First-principles data

When a (110)-oriented film of BaSrIn (about 14 Å thick, with Ca for the outermost Ba) is calculated with DFT-PBEsol, the work function φ is 2.91 eV.
When the (100) surface of ZrMn2P2 (I4/mmm) (7.6 Å film) is calculated with DFT-PBEsol (remark: doubtful), the work function φ is 4.51 eV.
When the PbRu2O6(10-11) surface (P-31m) (13.4 Å film) is calculated with DFT-PBEsol, the work function φ is 5.62 eV.
When the (11-20) surface of Ce2O2S (P-3m1) (3.9 Å film) is calculated with PBEsol+SOC, the work function φ is 2.16 eV.